Computed values

Compound	Symmetry	System	Functional	Remark	Result
Mg–Cl pair (neutral atoms, isolated)	-	energetically lowest electronic state obtained	scalar-relativistic r2SCAN	-	energy gap between the two lowest electronic configurations found at 0.125 Å 0.88 eV; energy gap between the two lowest electronic configurations found at 0.3 Å 0.52 eV; energy gap between the two lowest electronic configurations found at 0.35 Å 0.09 eV; energy gap between the two lowest electronic configurations found at 0.5 Å 0.57 eV
gallium dangling bond back-bonded to three nitrogen atoms near the interface of SiO$_{2}$ on polar GaN faces	-	0.7 Å into the GaN from interface 1, the Ga face, (0001), of GaN against SiO2, total charge 0, reaction: among the atoms of Ga• + HF, a step that breaks Ga-O, Ga-F, Ga-O and O-H and forms Ga-F and H-H	r2SCAN+rVV10	one path at one site in one model; a more direct path may be much lower; may include a change elsewhere in the stack; more than one step, with one saddle converged; not checked against measurements	barrier height for the reverse reaction 0.87 eV
the gas-phase dissociation SiF2(OEt) → SiF2 + OEt	-	-	PBE0-D3(BJ)//ωB97X-D3(BJ)	not checked against measurements; a structure keeps a stray imaginary mode	D_0 2.82 eV
NH$_{2}$/NH$_{3}$-terminated AlN(0001), with NH$_{2}$ on 3/4 and NH$_{3}$ on 1/4 of the topmost Al atoms	-	reaction N-H* + Ru(EtCp)(NC4H4) → N-Ru(EtCp)* + pyrrole (Ru(EtCp)(NC4H4) = (ethylcyclopentadienyl)(pyrrolyl)ruthenium), lateral cell area: 1.00 nm²	HSE06-D3(BJ)//r2SCAN+rVV10	not checked against measurements; other bonds change too; the polar slab has an unscreened field	ΔE$_{r}$ for forming the adsorbed products from the non-interacting reactants 0.84 eV; ΔE$_{r}$ for non-interacting reactants going to non-interacting products 1.41 eV; E$_{des}$ of the gaseous product 0.57 eV
decomposition of surface-bound IrH(CO)$_{4}$ to surface-bound Ir(CO)$_{4}$ and hydrogen adatom on Ir(111)	-	-	optB88-vdW//rev-vdW-DF2	the same calculation in rev-vdW-DF2 missed its lab check; it probably has a faster way to split; only an estimate, as no saddle converged; a reactant or product has no intact minimum	transition-state energy referenced to the vapour-phase reactant -3.12 eV
InGaZnO$_{4}$ (IGZO)	P2/m, no. 10	zinc on the gallium site, ordered cations, ground-state configuration in each charge state	DD-r2SCAN	not checked against measurements	relaxation volume in charge state 0 3.9 Å^3
the reaction SiH2* → SiH* + H* on Ni/Si-terminated NiSi(111)	-	-	harmonic transition-state theory on RPBE//rev-vdW-DF2	the saddle has no imaginary mode on a rigid slab; the surface itself rearranges	log10 of the forward rate constant in s⁻¹ at 200 °C 9.1; log10 of the forward rate constant in s⁻¹ at 300 °C 9.6; log10 of the forward rate constant in s⁻¹ at 400 °C 10.1; log10(k$_{rev}$/s⁻¹) at 300 °C, per site at unit coverages 2.2
amorphous SiO$_{2}$ with 4.1 OH/nm²	-	reaction O-H* + O-SiHCl2* → (O)2SiHCl* + HCl (later ligand exchange; following O-H* + SiHCl3 → O-SiHCl2* + HCl; the grafted Si is bonded to one O of the surface), 1.45 nm² slab cell	transition-state theory on rev-vdW-DF2//r2SCAN+rVV10	r2SCAN+rVV10 missed its lab check on barriers; one patch of a glass that a learned potential made	log10(k/s⁻¹) at 100 °C -2.0; log10(k/s⁻¹) at 200 °C 0.8; log10(k/s⁻¹) at 300 °C 2.7; log10(k/s⁻¹) at 400 °C 4.0
a-Ga-Zn-O (Ga:Zn = 1:1) containing an H_i defect	-	S7 (162-atom structural model)	HSE06 + transition-state theory with r2SCAN prefactors	a learned potential made the glass; the activation energy is too high, to judge by measurements	log10(D [cm²/s]) (q = +1, T = 100 °C) -18.9; log10(D [cm²/s]) (q = +1, T = 200 °C) -15.2; log10(D [cm²/s]) (q = +1, T = 300 °C) -12.8; log10(D [cm²/s]) (q = +1, T = 400 °C) -11.1
gaseous SiCl3(NEtMe)⁺	-	doublet, cation of: trichloro(ethylmethylamino)silane	ωB97X-D3(BJ)	-	Si partial atomic charge (Hirshfeld) 0.42 e; q$_{Hirshfeld}$ per Cl atom -0.01 e; stockholder (Hirshfeld) charge on the ethyl(methyl)amido ligand 0.59 e; Hirshfeld spin on Si 0.03; Hirshfeld spin density on each chlorine atom 0.03; ethylmethylamido Hirshfeld spin population 0.92
amorphous indium gallium zinc oxide with an atomic ratio of In:Ga:Zn = 1:1:2	-	O atom (bonded to 3 In and 1 Zn; 2.07 Å from the defect) at an O vacancy holding one H (charge +1; as H on metal; the missing O was bonded to 3 In and 1 Zn; nearest metals Zn at 1.9 Å, In at 2.2 Å, In at 2.3 Å, In at 2.7 Å and Zn at 3.6 Å)	r2SCAN	not checked against measurements; a learned potential made the glass; includes a lasting rearrangement of the glass; without the cell's charged background, about 0.2 eV higher per unit of positive charge; with the core hole its sign may differ	initial-state contribution to the O 1s binding energy shift from the average over O atoms in the defect-free film 0.01 eV; O 1s binding energy shift in the initial-state approximation, relative to the same atom without the defect 0.21 eV
V_O near the a-HfO$_{2}$/a-InGaZnO$_{4}$ interface	-	0.0 Å from interface 1 in a-HfO$_{2}$, coordinated by 2 Hf, 1 In and 1 Zn	HSE06	one site in one model; includes a wider rearrangement of the stack; not converged with the cell's size; a lower structure may be missing; this method missed its lab check	effective correlation energy U for defect charge q = +1 -1.45 eV
Re_Mo in free-standing monolayer 2H-MoS$_{2}$ under 4% biaxial tensile strain	-	-	rev-vdW-DF2	depends on the cell's size; not checked against measurements	neutral-state formation energy with hcp rhenium and body-centred cubic molybdenum as the reference phases 1.62 eV
thiophene adsorbed on Si(100)-(2×1), with one H on each dimer atom	-	coverage 0.85 per nm², intact	r2SCAN+rVV10	-	Bader charge on the adsorbate (net, positive for electron loss) 0.01 e; vacuum level shift ΔE$_{vac}$ due to adsorption -0.13 eV
a-Si$_{3}$N$_{4}$ with an areal density of 4.3 per nm² for NH$_{2}$ and 4.3 per nm² for NH	-	reaction WCl5 → WCl5* (in which the surface's Si-N bond parts), lateral cell area: 1.16 nm²	r2SCAN+rVV10	this method missed its lab check on barriers; includes a surface proton's move; its edge-sharing tetrahedra may be unusually reactive; one patch of a glass that a learned potential made; the slab has a lower form	transition-state energy relative to the adsorbed state 1.23 eV
formation of the SiHBrI⁺/Br⁻ ion pair in electron collisions with free SiHBr$_{2}$I molecules	-	-	CCSD(T)//ωB97X-D3(BJ)	not checked against measurements	thermodynamic threshold energy at 0 K 7.99 eV